Computed values

As₃ClHg₂ (C2/c); r2SCAN+rVV10; minimum optical phonon frequency at q = 0: 28 cm-1; highest optical phonon frequency for q → 0 including the nonanalytic term: 265 cm-1
CsSrTeCl (P4/nmm); r2SCAN+rVV10; minimum optical phonon frequency at q = 0: 24 cm-1; highest optical phonon frequency for q → 0 including the nonanalytic term: 170 cm-1
WSeS (R3m); r2SCAN+rVV10; minimum optical phonon frequency at q = 0: 22 cm-1; highest optical phonon frequency for q → 0 including the nonanalytic term: 426 cm-1
CaBr₂ (calcium dibromide) (C2/c); r2SCAN+rVV10; minimum optical phonon frequency at q = 0: 29 cm-1; highest optical phonon frequency for q → 0 including the nonanalytic term: 258 cm-1